Q: What does r2SCAN give for Y4MgCu (space group F-43m)?
A: The maximum local magnetic moment is 0.05 μB, the μ_0M_s is 0.03 T and the magnitude of the spin polarisation of the Fermi-level density of states is 14 %.

Task: estimate the r2SCAN result for Pu2ZnGa3 (space group P6/mmm).
Answer: maximum local magnetic moment 5.18 μB, μ_0M_s 1.12 T, magnitude of the spin polarisation of the Fermi-level density of states 64 % and energy of the lowest non-ferromagnetic order relative to the ferromagnetic state 68 meV per magnetic atom

Q: What does r2SCAN give for Mg5VO6 (space group C2/m)?
A: The maximum local magnetic moment is 2.21 μB, the μ_0M_s is 0.00 T and the energy of the lowest non-ferromagnetic order relative to the ferromagnetic state is -5 meV per magnetic atom.

Q: What does r2SCAN+U give for Bi2Fe2In2O9 (space group Pbam)?
A: The maximum local magnetic moment is 4.00 μB, the μ_0M_s is 0.00 T and the energy of the lowest non-ferromagnetic order relative to the ferromagnetic state is -17 meV per magnetic atom.

Task: estimate the r2SCAN result for DyMnGe (space group Pnma) (remark: 4f moments left out).
Answer: maximum local magnetic moment 3.78 μB, μ_0M_s 0.00 T, magnitude of the spin polarisation of the Fermi-level density of states 0.00 % and energy of the lowest non-ferromagnetic order relative to the ferromagnetic state -80 meV per magnetic atom

Task: estimate the r2SCAN+U result for V2P3O10 (space group P21/m).
Answer: maximum local magnetic moment 1.86 μB, μ_0M_s 0.00 T and energy of the lowest non-ferromagnetic order relative to the ferromagnetic state -4 meV per magnetic atom

Q: What does r2SCAN+rVV10 give for 1T-LiTiSe2 (space group P-3m1) (remark: the magnetic order is undecided)?
A: The maximum local magnetic moment is 0.82 μB, the μ_0M_s is 0.16 T, the magnitude of the spin polarisation of the Fermi-level density of states is 82 % and the energy of the lowest non-ferromagnetic order relative to the ferromagnetic state is 2 meV per magnetic atom.

Task: estimate the r2SCAN result for MnCoGa (space group I4mm).
Answer: maximum local magnetic moment 3.54 μB, μ_0M_s 1.52 T, magnitude of the spin polarisation of the Fermi-level density of states 100 % and energy of the lowest non-ferromagnetic order relative to the ferromagnetic state 53 meV per magnetic atom